{"formula": "CoSi", "sg": "P213", "case": "He trapped at a vacancy of Si, He next to 7 Co and 6 Si", "xc": "r2SCAN meta-GGA", "remark": "not checked against measurements", "binding energy of interstitial helium to the vacancy excluding ZPE (positive for attraction) [eV]": 4.00, "ZPE-corrected binding energy of interstitial helium to the vacancy (positive for attraction) [eV]": 4.01}
{"formula": "trigonal Ta2N", "sg": "P-31m, no. 162", "case": "bound He–vacancy pair, with the vacancy on the N site,, minimum-energy V_N site, He neighbors: 3 Ta", "xc": "PBEsol on rescaled r²SCAN geometries", "remark": "not checked against measurements", "binding energy of interstitial helium to the vacancy excluding ZPE (positive for attraction) [eV]": 1.17, "vacancy trap binding energy for the helium interstitial (attraction positive, r2SCAN ZPVE included) [eV]": 1.16}